According to r2SCAN+SOC, Ga3AlP3N in Pmm2 has a ΔE_f of -0.54 eV per atom.
At the WC level, LuNa3Br6 in R3, No. 146 shows a ΔE_f of -1.86 eV per atom.
According to PET-OMat-S (machine-learned potential), Ti6GaSi in P-6m2 has a ΔE_f of -0.40 eV per atom.
At the PET-OMat-S (machine-learned potential) level, NbTiCN in Pmma, No. 51 shows a ΔE_f of -1.00 eV per atom.
According to PET-OMat-S (machine-learned potential), WV2C2 in R3m, No. 160 has a ΔE_f of -0.38 eV per atom.
According to DFT (LDA), Mg2Pb3S3Se2 in R3m, No. 160 has a ΔE_f of -0.89 eV per atom.
According to DFT-PBEsol, Mo3Ti2Ta in P4/mmm, No. 123 has a ΔE_f of -0.08 eV per atom.
According to DFT-r2SCAN, MnHgS2 in P3m1 has a ΔE_f of -0.65 eV per atom.
At the DFT-PBEsol level, Au4Ca3SrAs4 in C2/m, No. 12 shows a ΔE_f of -0.89 eV per atom.
According to DFT-PBEsol, CoIrMoW in Pmmm, No. 47 has a ΔE_f of -0.15 eV per atom.
At the PET-OMAD-S (machine-learned potential) level, Al5P2As2Sb in Imm2, No. 44 shows a ΔE_f of -0.40 eV per atom.
At the DFT-r2SCAN level, SrSWO6 in P3 shows a ΔE_f of -2.23 eV per atom.
At the SevenNet-0 (machine-learned potential) level, Nb3VC2N2 in P3m1, No. 156 shows a ΔE_f of -0.54 eV per atom.
At the TPSS level, In3AgSr2 in Cm, No. 8 (remark: doubtful: it includes the strain energy of another functional's geometry) shows a ΔE_f of -0.41 eV per atom.
According to MACE-MPA-0+D3(BJ) (machine-learned potential), Au2GeO3 in Cc, No. 9 has a ΔE_f of -0.71 eV per atom.
According to PET-OMat-S+D3(BJ) (machine-learned potential), SrGaSb in P3m1 has a ΔE_f of -0.64 eV per atom.
At the vdW-DF-cx level, SrBa2Sb2 in P-3m1, No. 164 shows a ΔE_f of -1.11 eV per atom.
According to DFT-HSE06, AlScSr2O6 in Fm-3m, No. 225 (remark: doubtful: it includes the strain energy of another functional's geometry) has a ΔE_f of -2.64 eV per atom.
At the DFT-r2SCAN level, CuPtMo6 in Pm-3, No. 200 shows a ΔE_f of 0.02 eV per atom.
According to DFT-PBEsol, CdCsP in P63/mmc, No. 194 has a ΔE_f of -0.34 eV per atom.
At the DFT (LDA) level, Sc2ZrN2 in Immm shows a ΔE_f of -1.87 eV per atom.
According to DFT-r2SCAN, Ga3Cu3S3Te2Se in P31m, No. 157 (remark: doubtful: it includes the strain energy of another functional's geometry) has a ΔE_f of -0.30 eV per atom.
According to r2SCAN+D3(BJ)-ATM+SOC, Ga2In2ScN5 in Imm2, No. 44 (remark: doubtful: it includes the strain energy of another functional's geometry) has a ΔE_f of -0.64 eV per atom.
According to PET-OMat-S+D3(BJ) (machine-learned potential), ordered SiTe1.5S0.5 in Cm, No. 8 has a ΔE_f of -0.14 eV per atom.
At the DFT-HSE06 level, TiNi4Al5 in P4/mmm shows a ΔE_f of -0.68 eV per atom.
At the DFT-HSE06 level, PtRuW2 in P4/mmm, No. 123 (remark: doubtful: it includes the strain energy of another functional's geometry) shows a ΔE_f of -0.19 eV per atom.
At the N12 level, Sb3GaN4 in P3m1, No. 156 shows a ΔE_f of 0.49 eV per atom.
At the PET-OMat-S (machine-learned potential) level, AuPN2 in I-42d, No. 122 shows a ΔE_f of 0.20 eV per atom.
According to DFT-HSE06, LuScCu2O2Se2 in P4mm has a ΔE_f of -2.06 eV per atom.
According to DFT-r2SCAN, TaKN2 in I-42d, No. 122 has a ΔE_f of -1.11 eV per atom.
At the DFT (LDA) level, Fe2RuOsSr2Si4 in C222, No. 21 (remark: not the ground state; doubtful: it includes the strain energy of another functional's geometry) shows a ΔE_f of -0.48 eV per atom.
At the BEEF-vdW level, VSnS4 in P2/m, No. 10 (remark: doubtful: it relaxed to a cell whose proportions differ from the given one's by over 8%) shows a ΔE_f of -0.57 eV per atom.